Calculated properties

| formula | symmetry | case | functional | remark | result |
|---|---|---|---|---|---|
| cubic Ti3Sn | Pm-3m | La_Ti, 1 out of 24 | hybrid DFT (HSE06) | - | energy of substitution 1.34 eV |
| Mg2Cd2Zn3O7 | R3m | neutral Zn-on-Mg antisite (site 2 of 2), 42-atom cell, from the pure elements | DFT (LDA) | doubtful: it includes the strain energy of another functional's geometry | formation enthalpy 2.31 eV |